* molybdenum in Im-3m, Na_Mo center: RPBE on r2SCAN geometries (remark: not checked against measurements) heat of solution of Na from bulk sodium 3.25 eV
* addition reaction MoOF4 + SiH4 → Mo(SiH3)(OH)F4 in the gas phase: transition-state theory with Eckart tunneling on ωB97M-V//ωB97X-D3(BJ) (remark: not checked against measurements; may be far slower at low pressure) decadic logarithm of the fraction of reactive collisions in the infinite-pressure limit at 100 °C -35.1, decadic logarithm of the fraction of reactive collisions in the infinite-pressure limit at 200 °C -28.6, decadic logarithm of the fraction of reactive collisions in the infinite-pressure limit at 300 °C -24.2, decadic logarithm of the fraction of reactive collisions in the infinite-pressure limit at 400 °C -21.1
* hydrogen-passivated germanium (110) surface outside the reaction site, reaction PH2C(CH3)3(g) → PH2* + C(CH3)3* (dissociative adsorption) at two bonded surface atoms (bare Ge and bare Ge), 1.36 nm² cell: RPBE//r2SCAN+rVV10 (remark: not checked against measurements) precursor-state adsorption energy before reaction (negative = bound) -0.25 eV, reaction energy with the separated reactants as the zero of energy, to the product 0.15 eV
* PtAl in P213, free-standing 1.5 nm diameter [110] nanowire, 84 atoms per repeat, as Al42Pt42, 300 K, current along the wire: r2SCAN meta-GGA (remark: not checked against measurements; magnetic here, unlike the bulk, perhaps spuriously; functionals differ widely on its moments; the k-mesh may miscount a channel) ballistic Landauer conductance at μ − EF = -0.2 eV 3.78 G₀, ballistic Landauer conductance at μ − EF = -0.1 eV 3.88 G₀, ballistic Landauer conductance at μ − EF = +0.1 eV 4.18 G₀, ballistic Landauer conductance at μ − EF = +0.2 eV 3.36 G₀
* Na2HgPb in Cmcm, r2SCAN structure, axes c < b < a: r2SCAN meta-GGA average carrier speed at the Fermi level 5.26 ×10⁵ m/s
* pristine m-WO3(001), ordered monolayer of the phosphonic acid C8H19O3P (R-PO(OH)2 → RPO3H* + H*, R = octyl, H* on a surface anion): r2SCAN+rVV10 on rev-vdW-DF2 geometries (remark: this kind of calculation missed its lab check; at one density or more, protons moved, so the layer isn't quite the equation's product) grafting density that minimizes the energy per molecule (candidates 1.84 and 3.69) 1.84 molecules/nm²
* hydroxylated (-111) face of monoclinic-phase HfO2 bearing 2.3 terminal and 2.3 bridging OH groups per square nanometer, C atom (bonded to 3 H and Ga; C-Ga 1.99 Å; one of 2 alike) of intact adsorbed GaMe3, coverage 0.76 per nm²: PBEsol ΔSCF on r2SCAN+rVV10 geometries (remark: not checked against measurements) C 1s core-electron binding energy shift (ΔCEBE) from C attached to 3 H and one Ga in gaseous Me3Ga -1.29 eV
* ZnO (P63mc) at a doping level of 1.2×10²¹ cm⁻³ (2.78% substitution of Zn by Y), periodic array of neutral dopants, at the undoped r2SCAN lattice, no spin-orbit coupling: HSE06 on r2SCAN geometries (remark: not checked against measurements) VBM shift upon doping, with host-core alignment -0.027 eV, unfolded spectral weight of the valence band maximum 91 %, VBM weight on Y 0.1 %, energy shift of the bottom of the conduction band on doping, with the cores of the host atoms lined up -0.106 eV, CBM spectral weight 96 %, projection of the CBM state onto Y 1.7 %
* gas-phase reaction HN(CH3)2 + Si(NH2)(OSiH3)3 → NH3 + Si(OSiH3)3(N(CH3)2), second reactant: a molecular model of an amino group on oxide; surface modeled: silicon oxynitride: ωB97X-D3(BJ) length of the new hydrogen–nitrogen bond in the first reaction product 1.01 Å, Mayer bond order (MBO) of the newly formed H–N bond in the first product 1.00, Si-N bond length in the second product (bond formed by the reaction) 1.69 Å, Mayer bond order of the second product's new silicon–nitrogen bond 1.21, q(Si) (Hirshfeld, reaction site, second product) 0.57 e
* fcc copper: RPBE (remark: not checked against measurements) ρ₀ × λ, isotropic constant electron mean free path 6.92 ×10⁻¹⁶ Ω m²
* InGaZnO4 in a low-density amorphous state at 4.75 g/cm³, O atom (bonded to 2 In and 1 Ga; 3.14 Å from the defect) at an O vacancy holding one H (charge -1; as H on metal; the missing O was bonded to 1 In, 1 Ga and 1 Zn; nearest metals In at 2.0 Å, Zn at 2.0 Å, Ga at 2.0 Å, Ga at 3.0 Å and Zn at 3.7 Å): LAK on r2SCAN geometries (remark: such values missed their lab check; a learned potential made the glass; it may ionize in a larger cell; metals trap two of the electrons, and in HSE06 such forms are almost never as stable as charge +1) nuclear quadrupole coupling constant C_Q of ¹⁷O -4.96 MHz
* CoSi2(111) (bare, Si-Co-Si termination), C atom (in C2H5; bonded to 3 H and C) of reacted GaEt3 (split into C4H10Ga (on Co and Si) and C2H5 (on Si)), coverage 0.91 per nm²: PBEsol ΔSCF on r2SCAN+rVV10 geometries (remark: its lab check passed, but had no case like this; other products may be lower) C 1s XPS peak position on a Fermi-referenced binding-energy scale calibrated with one measured line 283.95 eV
* beta-gallium sesquioxide, Mn_Ga center, charge +1, spin 3/2, on the Ga site with 6 O at a mean 2.00 Å, about Cs symmetry, nucleus: Ga with 4 O at 1.82 to 1.87 Å, 3.35 Å from the atom with the most spin, mean of 2 alike: HSE06 hybrid DFT CQ(⁶⁹Ga) 17.2 MHz, EFG asymmetry parameter η 0.21, Voronoi spin population of the atom 0.003 electrons, integrated s spin density inside the atomic PAW sphere 0.002 electrons, l = 1 component of the spin population in the atom's PAW sphere 0.002 electrons
* the reaction C2H4* → 2 CH2* on Ru(0001): RPBE//rev-vdW-DF2 activation barrier relative to the adsorbed reactant 1.03 eV, transition-state energy referenced to the vapour-phase reactant 0.50 eV
* (010)-oriented zirconium disilicide surface in Cmcm, outer planes as cut: Zr/Si/Si/Zr at depths of 0.0/0.8/2.3/3.1 Å, axes: 3.7 × 14.8 × 3.7 Å: optB88-vdW//rev-vdW-DF2 (remark: not checked against measurements) workfunction 3.66 eV [lab value: ZrSi2 (Cmcm): work function 3.95 eV]
* fcc Ca in Fm-3m: r2SCAN + Boltzmann transport with electron-phonon scattering (remark: this method missed its lab check on Hall coefficients for a constant mean free path) normal Hall coefficient at 295 K (low field, negative for n-type conduction) -3.75 ×10⁻¹⁰ m³/C, 295 K carrier Hall mobility (phonon scattering only) 62 cm2/V·s